Task: estimate the HSE06 ΔSCF on r2SCAN geometries result for a Ga atom (with a share of the trapped electrons; neighbours O at 1.88, 1.96 and 2.01 Å; nearest metal Ga at 2.50 Å; 3.27 Å from the defect) at interstitial H (charge -1; as a hydroxyl; nearest metals Ga at 2.4 Å, Ga at 2.4 Å, Ga at 2.5 Å, Ga at 3.0 Å and Ga at 3.2 Å) in amorphous Ga₂O₃ (remark: not checked against measurements; a learned potential made the glass; metals trap two of the electrons; without the cell's charged background, about 0.2 eV higher per unit of positive charge).
Answer: Ga 2p core-level shift (CLS) from the mean Ga binding energy in the pristine film -0.75 eV